formula & space group & functional & distance to the next valence band [eV] \\
\hline
Cs3 F9 Li2 Pb1 & P$\bar{3}$m1, no. 164 & r2SCAN & 0.00 \\
Bi2 Fr3 Na2 Rb1 & P3m1, no. 156 & r2SCAN+rVV10 & 0.00 \\
Cs1 Ga3 & I$\bar{4}$m2, no. 119 & r2SCAN & 0.44 \\
Ca2 N2 O11 Ti6 & Cm, no. 8 & r2SCAN & 0.44 \\
C1 F5 La3 & C2/c, no. 15 & r2SCAN & 0.00 \\
Bi1 P1 Pb1 Sr2 & P2$_1$/m, no. 11 & r2SCAN+rVV10 & 0.52 \\
C$_{15}$H$_{17}$N$_3$O$_3$S & P$\bar{1}$, no. 2 & r2SCAN+rVV10 & 0.01 \\
La2 Mg1 O6 Ti1 & R$\bar{3}$, no. 148 & r2SCAN & 0.13 \\